DFT results

## clean (110) surface of In0.5Ga0.5As, surface Ga atom (bonded to 3 As, and to O of the adsorbate; 0.6 Å below the adsorbate-free surface's top heavy atom) beside intact adsorbed MeOH, at a coverage of 0.69/nm²
PBEsol ΔSCF on r²SCAN+rVV10 geometries results
remark: its lab check passed, but had no case like this; the alloy is an ordered stand-in
core-level Ga 2p3/2 binding-energy shift (relative to the substrate's own line): 0.13 eV

## bare (010) β-Ga2O3, surface Ga atom (bonded to 4 O; level with the adsorbate-free surface's top heavy atom; one of 2 alike) beside intact adsorbed HCOOH, at a coverage of 0.73/nm²
r²SCAN ΔSCF on r²SCAN+rVV10 geometries results
remark: its lab check passed, but had no case like this; the surface is metastable, as it has a lower form; at best metastable, as a reacted form is lower; a bond of the surface opens
core-level Ga 2p3/2 binding-energy shift (relative to the substrate's own line): 0.08 eV
initial-state part of the Ga 2p3/2 shift (relative to the substrate's own line): 0.01 eV
final-state (screening) part of the Ga 2p3/2 shift (relative to the substrate's own line): 0.07 eV

## pristine Si0.5Ge0.5(100) with buckled dimers in a p(2×2) arrangement, Ga atom (in C2H6Ga; bonded to 2 C, and to Ge of the surface) of reacted GaMe3 (split into C2H6Ga (on Ge) and CH3 (on Si)), at a coverage of 0.82/nm²
HSE06 ΔSCF on r²SCAN+rVV10 geometries results
remark: not checked against measurements; one random arrangement of the alloy; other products may be lower
core-level Ga 2p3/2 binding-energy shift (relative to Ga bonded to 3 C in gaseous GaMe3): -1.10 eV

## bare GaN(10-10), surface Ga atom (bonded to 4 N, and to Al of the adsorbate; 1.1 Å below the adsorbate-free surface's top heavy atom) beside reacted AlMe3 (split into CH3Al (on Ga and N) and 2 × CH3 (on Ga)), coverage 1.01 per nm²
PBEsol ΔSCF on r²SCAN+rVV10 geometries results
remark: its lab check passed, but had no case like this; other products may be lower
core-level Ga 2p3/2 binding-energy shift (relative to the substrate's own line): 0.20 eV

## clean W(110) surface, Ga atom (in C2H6Ga; bonded to 2 C, and to 4 W of the surface) of the adsorbed product of the step GaMe3 → GaMe2* + Me*, at a coverage of 0.88/nm²
PBEsol ΔSCF on r²SCAN+rVV10 geometries results
remark: not checked against measurements; the product may have lower forms
core-level Ga 2p3/2 binding-energy shift (relative to Ga bonded to 3 C in gaseous GaMe3, after adding the adsorbate-free surface's work function): -2.06 eV

## hydroxylated ZnO(10-10) surface of wurtzite with 3.0 terminal OH, 3.0 bridging OH and 3.0 H2O molecules per nm², Ga atom (in C2H6Ga; bonded to 2 C, and to 2 O of the surface) of the adsorbed product of the step O-H* + GaMe3 → O-GaMe2* + CH4, at a coverage of 0.75/nm²
HSE06 ΔSCF on r²SCAN+rVV10 geometries results
remark: not checked against measurements; the product may have lower forms
core-level Ga 2p3/2 binding-energy shift (relative to Ga bonded to 3 C in gaseous GaMe3): -1.31 eV

## bare GaAs(110), surface Ga atom (bonded to 3 As, and to N of the adsorbate; 0.1 Å below the adsorbate-free surface's top heavy atom) beside the adsorbed product of the step NH3 → NH2* + H* (NH3 dissociates at a bond to H), coverage 0.74 per nm²
r²SCAN ΔSCF on r²SCAN+rVV10 geometries results
remark: its lab check passed, but had no case like this; the product may have lower forms
core-level Ga 2p3/2 binding-energy shift (relative to the substrate's own line): -0.29 eV
initial-state part of the Ga 2p3/2 shift (relative to the substrate's own line): -0.71 eV
final-state (screening) part of the Ga 2p3/2 shift (relative to the substrate's own line): 0.42 eV

## hydroxylated bixbyite In2O3(111), with 3.4 bridging OH per nm², Ga atom (in CH4GaO; bonded to O and C, and to 2 O of the surface) of the adsorbed product of the step O-GaMe2* + H2O → O-GaMe(OH)* + CH4 (earlier: GaMe3 binds at O-H and loses Me as CH4), coverage 0.56 per nm²
r²SCAN ΔSCF on r²SCAN+rVV10 geometries results
remark: not checked against measurements; the product may have lower forms
core-level Ga 2p3/2 binding-energy shift (relative to Ga bonded to 3 C in gaseous GaMe3): -1.58 eV
initial-state part of the Ga 2p3/2 shift (relative to Ga bonded to 3 C in gaseous GaMe3): -0.83 eV
final-state (screening) part of the Ga 2p3/2 shift (relative to Ga bonded to 3 C in gaseous GaMe3): -0.75 eV